{"compound": "RbSbO₂", "space_group": "No. 15", "system": "free holes", "method": "HSE06+SOC", "Seebeck coefficient at 900 K (doping 1e+18 per cm³) [μV/K]": 807, "Seebeck coefficient at 900 K (doping 1e+19 per cm³) [μV/K]": 608, "Seebeck coefficient at 900 K (doping 1e+20 per cm³) [μV/K]": 409, "Seebeck coefficient at 900 K (doping 1e+21 per cm³) [μV/K]": 208}
{"compound": "BaMn₂(PO₄)₂", "space_group": "No. 148", "method": "r2SCAN+U", "rms displacement along one axis at 0 K (Ba) [Å]": 0.040, "rms displacement along one axis at 0 K (Mn) [Å]": 0.045, "rms displacement along one axis at 0 K (P) [Å]": 0.040, "rms displacement along one axis at 0 K (O) [Å]": 0.058}
{"compound": "Cs3In2Br9", "space_group": "P63/mmc", "method": "r2SCAN+rVV10 and r2SCAN", "strongest Raman line [cm-1]": 159, "strongest Raman line percent of area": 32, "strongest Raman line efficiency [×10⁻⁹ per cm per sr]": 340, "total Raman efficiency [×10⁻⁹ per cm per sr]": 1100, "mean electronic permittivity": 3.28}
{"compound": "SrV4O9", "space_group": "P4/n", "system": "O 1s core level, reference: IrO2, in space group 136", "method": "r2SCAN", "binding energy from the valence band top [eV]": 530.27, "binding energy shift [eV]": 0.27, "initial state part of the shift [eV]": -1.06, "screening part of the shift [eV]": 1.33}
{"compound": "Mg2Sc3CrS8", "space_group": "R-3m", "system": "at 300 K", "method": "r2SCAN", "frequency below which heat is carried (50%) [cm-1]": 54, "frequency below which heat is carried (90%) [cm-1]": 143}
{"compound": "Zn₂Ta₂O₇", "space_group": "No. 12", "system": "free carriers (electrons)", "method": "r2SCAN+SOC", "Seebeck coefficient at 900 K (doping 1e+18 per cm³) [μV/K]": -692, "Seebeck coefficient at 900 K (doping 1e+19 per cm³) [μV/K]": -494, "Seebeck coefficient at 900 K (doping 1e+20 per cm³) [μV/K]": -298, "Seebeck coefficient at 900 K (doping 1e+21 per cm³) [μV/K]": -122}
{"compound": "c-indium sesquioxide", "system": "free carriers (electrons)", "method": "HSE06+SOC", "Seebeck coefficient at 600 K (doping 1e+18 per cm³) [μV/K]": -390, "Seebeck coefficient at 600 K (doping 1e+19 per cm³) [μV/K]": -201, "Seebeck coefficient at 600 K (doping 1e+20 per cm³) [μV/K]": -64}
{"compound": "YScO₂(O₂)", "space_group": "No. 8", "method": "r2SCAN", "mean phonon frequency (Y) [cm-1]": 210, "mean phonon frequency (Sc) [cm-1]": 269, "mean phonon frequency (O) [cm-1]": 433}